amorphous Ga-Zn oxide (Ga:Zn = 5:1), Zn atom (bonded to 5 O; to 6 O without the defect; 3.84 Å from the defect) at interstitial H (charge +1; as a hydroxyl; nearest metals Ga at 2.3 Å, Ga at 2.8 Å, Ga at 2.9 Å, Zn at 2.9 Å and Ga at 3.1 Å) by HSE06 on r2SCAN geometries (remark: such values missed their lab check; a learned potential made the glass) → ⁶⁷Zn quadrupolar coupling constant C_Q 11.5 MHz